Calculated properties

Ta4O5 (I41/amd)
functional: DFT (r2SCAN)
formation energy: -2.4 eV/atom